First-principles data

* Bi<sub>4</sub>SnTe<sub>7</sub> (space group #164): Meep, on r2SCAN+rVV10 with the gap of HSE06 wire-grid extinction ratio at 193 nm 9.0 dB, wire-grid transmittance at 193 nm 23 %
* Cd<sub>4</sub>BeTe<sub>5</sub> (space group #82), temperature: 300: DFT-PBEsol lattice thermal conductivity along c at 300 K by the Boltzmann equation in PBEsol 3.55 W/(m K)
* Ba2CuO2Cl (space group R-3m), (10-11) surface: DFT-r2SCAN surface energy 0.59 J/m2
* RuIr<sub>2</sub>Te<sub>6</sub> (space group #12), temperature: 300: Boltzmann equation in the hybrid HSE06 mean width of the phonons, as a share of their frequency, at 300 K by the Boltzmann equation in HSE06 0.25 %, share of the lattice thermal conductivity that is tunnelling between modes at 300 K by the Boltzmann equation in HSE06 0.43 %
* Sc<sub>2</sub>MgO (space group #166), (0001) face: DFT-r2SCAN surface energy 1.25 J/m2
* Tl<sub>2</sub>Ti<sub>2</sub>O<sub>7</sub> (space group #12): DFT-r2SCAN bulk modulus 119 GPa
* Fe<sub>6</sub>SiB<sub>2</sub> (space group #71): DFT-r2SCAN magnetic moment 1.51 μB/atom
* Ca<sub>4</sub>ZnO<sub>5</sub> (space group #79): Boltzmann equation in r2SCAN mean width of the phonons, as a share of their frequency, in r2SCAN at 300 K 12.5 %